When RuPt3Ni2 (No. 156) is calculated with r2SCAN, the volume is 14 Å³ per atom.
When YZr2N3 (No. 139) (-1% (001) biaxial strain) is calculated with WC, the density of states within about 0.2 eV of the Fermi level is 0.259 states/eV per atom, the energy relative to the unstrained cell is 4.402 meV/atom and the mean in-plane stress, positive in tension is -5.897 GPa.
We ran MACE-MPA-0 (machine-learned potential) on Cd2VO4 (C2/m) and found that its elastic Debye temperature is 335.2 K.
We ran mBEEF on Nb3VC2N2 (No. 25) (remark: doubtful: it includes the strain energy of another functional's geometry) and found that its formation energy is -0.8 eV per atom.